Crystal  Functional  Shortest interatomic distance across the interface [angstrom]  Interface dipole potential step ΔV [eV]
P-3m1 CaMg2Bi2(0001) with a Pm-3m LaCd(111) overlayer  r2SCAN+rVV10  2.90  -0.657
C2/m NbTe2(10-1) on F-43m CdSe(110)  r2SCAN+rVV10  3.24  -0.0730
Pa-3 PtP2(100) with a Fm-3m LaS(100) overlayer  r2SCAN+rVV10  2.83  -3.71
Pbcn Mo2C(101) on R-3m KHoS2(0001)  r2SCAN+rVV10  2.65  3.74